{"formula": "monoclinic Ba₃MoO₆", "sg": "No. 12", "case": "positive charge carriers (holes)", "xc": "r2SCAN + SOC", "Seebeck coefficient at 300 K (doping 1e+18 per cm³) [μV/K]": 582, "Seebeck coefficient at 300 K (doping 1e+19 per cm³) [μV/K]": 384, "Seebeck coefficient at 300 K (doping 1e+20 per cm³) [μV/K]": 196, "Seebeck coefficient at 300 K (doping 1e+21 per cm³) [μV/K]": 75}
{"formula": "monoclinic Ba₂GaBiO", "sg": "No. 11", "case": "at 300 kelvin", "xc": "r2SCAN+rVV10", "cubic forces at classical thermal displacements percent of harmonic": 22, "four phonon percent of heat carrying phonons scattering": 8, "tunnelling percent of conductivity": 3}
{"formula": "hexagonal SrGaSbO", "sg": "No. 186", "xc": "r2SCAN", "remark": "signs depend on the cell's orientation", "Pockels coefficient (r51) [pm/V]": 1.57, "Pockels coefficient (r33) [pm/V]": 1.15, "Pockels coefficient (r13) [pm/V]": 0.56}
{"formula": "Fe6OF11", "sg": "Cm", "xc": "r2SCAN+U and HSE06", "remark": "signs depend on the cell's orientation", "piezoelectric stress coefficient (e11) [C/m²]": -0.19, "piezoelectric stress coefficient (e12) [C/m²]": 0.03, "piezoelectric stress coefficient (e13) [C/m²]": 0.00, "piezoelectric stress coefficient (e15) [C/m²]": -0.06, "piezoelectric stress coefficient (e24) [C/m²]": -0.02, "piezoelectric stress coefficient (e26) [C/m²]": -0.01}
{"formula": "orthorhombic SrGaO(BO₃)", "sg": "No. 56", "xc": "r2SCAN", "remark": "without LO-TO splitting", "top optical phonon [cm-1]": 1372}
{"formula": "Al3O4F", "sg": "Cc", "case": "at 600 K", "xc": "r2SCAN", "frequency below which heat is carried (50%) [cm-1]": 131, "frequency below which heat is carried (90%) [cm-1]": 393}
{"formula": "monoclinic ZrAsO₄", "sg": "No. 8", "case": "CB electrons", "xc": "HSE06 + SOC", "highest power factor over relaxation time (300 K) [×10¹⁰ W/(m K² s)]": 14, "highest power factor over relaxation time (600 K) [×10¹⁰ W/(m K² s)]": 28, "highest power factor over relaxation time (900 K) [×10¹⁰ W/(m K² s)]": 32}
{"formula": "hollandite BaRu₆O₁₂", "sg": "No. 85", "case": "at 300 kelvin", "xc": "r2SCAN", "frequency below which heat is carried in 100 nm grains (50%) [cm-1]": 83, "frequency below which heat is carried in 100 nm grains (90%) [cm-1]": 238}
{"formula": "tetragonal GeSi₃", "sg": "No. 115", "case": "positive charge carriers (holes)", "xc": "HSE06 + SOC", "Seebeck coefficient at 300 K (doping 1e+18 per cm³) [μV/K]": 454, "Seebeck coefficient at 300 K (doping 1e+19 per cm³) [μV/K]": 266, "Seebeck coefficient at 300 K (doping 1e+20 per cm³) [μV/K]": 120, "Seebeck coefficient at 300 K (doping 1e+21 per cm³) [μV/K]": 32}
{"formula": "Mn3Sb4(N2H4)2(OH)2S8", "sg": "P-1", "xc": "r2SCAN+rVV10", "highest phonon frequency [cm-1]": 3519, "highest longitudinal phonon frequency at gamma [cm-1]": 3519, "mean phonon frequency [cm-1]": 752, "Debye temperature of the mean phonon frequency [K]": 1443, "widest phonon gap [cm-1]": 1723, "zero point energy [meV/atom]": 139.9}
{"formula": "orthorhombic Ag₃NbTe₂S₂", "sg": "No. 35", "xc": "r2SCAN+rVV10 and r2SCAN", "electron Frohlich coupling": 0.279, "electron polaron binding [meV]": 7.1, "electron polaron mass [m_e]": 1.1, "hole Frohlich coupling": 0.195, "hole polaron binding [meV]": 4.9, "hole polaron mass [m_e]": 0.53}
{"formula": "hexagonal WMo₃Se₂S₆", "sg": "No. 187", "case": "at 600 kelvin", "xc": "r2SCAN+rVV10", "lattice thermal conductivity [W/(m K)]": 33, "isotopically pure lattice thermal conductivity [W/(m K)]": 37, "lattice thermal conductivity in 100 nm grains [W/(m K)]": 17, "lattice thermal diffusivity [mm²/s]": 16, "isochoric heat capacity [MJ/(m³ K)]": 2.13, "heat capacity weighted anharmonic linewidth percent of frequency": 0.48}
{"formula": "tetragonal Ag₂AlBSe₄", "sg": "No. 82", "xc": "r2SCAN", "electronic permittivity": 7.03, "ionic permittivity": 2.42, "refractive index": 2.65, "birefringence": 0.090, "reflectance below the gap": 0.204, "electronic polarisability [Å³ per formula unit]": 27.9}
{"formula": "Ag2InAlSe4", "sg": "I-4", "xc": "r2SCAN+rVV10 and r2SCAN", "elastic constant (C16) [GPa]": 0.4}
{"formula": "MgZnF4", "sg": "Pnc2", "xc": "r2SCAN", "elastic constant (C11) [GPa]": 174, "elastic constant (C12) [GPa]": 86.0, "elastic constant (C13) [GPa]": 71.9, "elastic constant (C22) [GPa]": 135, "elastic constant (C23) [GPa]": 88.7, "elastic constant (C33) [GPa]": 158}
{"formula": "monoclinic SrMg₂Al₂N₄", "sg": "No. 8", "xc": "r2SCAN", "largest shear thickness coupling k2 [%]": 3.7, "largest clamped film e31f [C/m²]": 0.76, "largest harvesting figure [GPa]": 4.3}